According to r2SCAN+rVV10, cubic perovskite KMgH3 has a change of the mean refractive index with pressure of 2.48 10⁻³ per GPa, a largest stress-optic coefficient of 9.4 per TPa, a largest acousto-optic figure of merit for longitudinal sound of 0.60 10⁻¹⁵ s³/kg and a largest Brillouin figure n⁷p²/ρv of 45.3 10⁻⁹ m² s/kg.

At the r2SCAN+rVV10 level, orthorhombic MgSiF6 in Imma shows a net moment of 0.00 μB/atom.

At the PBE level, trigonal Na3F2 in P-3m1 shows a density of 2.07 g/cm³, an energy above competing phases of 59 meV/atom, a cohesive energy of 3.22 eV/atom and a states at Fermi level of 0.09 per eV per atom.

According to r2SCANh, monoclinic KPb2SbTe4 in C2/m has a calculated band gap of 1.11 eV.